Simulation summary

r2SCAN run on Zr8Ni9Si7 [Cm], (201) surface, no spin finished: specific surface energy = 2.02 J/m2
r2SCAN run on Li4BaSrCaSi2N6 [C2], (101) surface finished: specific surface energy = 0.96 J/m2
r2SCAN run on NiPd5 [P4/mmm], (106) surface finished: specific surface energy = 1.56 J/m2
r2SCAN+rVV10 run on (111)-oriented Cs2AgNdCl6 surface [Fm-3m] finished: specific surface energy = 0.29 J/m2
r2SCAN run on (001)-oriented ordered CuGaSe0.5S1.5 surface [C2] finished: specific surface energy = 0.54 J/m2
r2SCAN run on La3AsSe3 [R3c], (13-41) surface finished: specific surface energy = 0.83 J/m2
r2SCAN run on Ca2HfO4 [Pmc21], (010) surface (remark: perhaps lowered by a distortion) finished: specific surface energy = 1.08 J/m2
r2SCAN run on Bi2Ge2O7 [C2/m], (100) surface (remark: perhaps lowered by a distortion) finished: specific surface energy = 0.62 J/m2
r2SCAN run on (010)-oriented PrFeGe2 surface [P-1] finished: specific surface energy = 1.01 J/m2
r2SCAN run on (10-2)-oriented ordered Ge0.2Si0.8C surface [P2_1] finished: specific surface energy = 2.65 J/m2
PBEsol run on (110)-oriented C11b TaNi2 surface, spin polarization neglected finished: specific surface energy = 2.40 J/m2
LDA run on TiPt5Si [P4/mmm], (111) surface finished: specific surface energy = 2.31 J/m2